DFT results

HSE06-D3(BJ)//r2SCAN+rVV10 with a ωB97M-V cluster correction predicts that the reaction O-MoCl4* + AlMe3 → O-MoMeCl3* + AlMe2Cl (ligand swap with a co-reactant; following O-H* + MoCl5 → O-MoCl4* + HCl; the grafted Mo is bonded to one O of the surface) on low-cristobalite SiO2(101) with 4.9 single silanol groups per square nanometre (1.63 nm² slab cell) (remark: not checked against measurements; no saddle was found; the barrier from the intact adsorbed state is unknown) has an overall activation energy, largest rise from any state to a later one, with desorption included of 0.23 eV.
HSE06-D3(BJ)//r2SCAN+rVV10 predicts that the ligand transfer F* + Si(CH3)4 → CH3* + SiF(CH3)3, which hands CH3 to a top Hf atom (originally bonded to 5 F and 3 O) on m-HfO2(-111) fluorinated to 18.3 F per nm² (lateral cell area of 1.31 nm²) (remark: r2SCAN+rVV10 missed its lab check on barriers; a higher saddle may lie on the way; other bonds change too; the product has a lower form; the starting site has a lower form; the surface is metastable, as it has a lower form) has an overall energy barrier, desorption included (largest energy rise from any state to any later state) of 1.81 eV.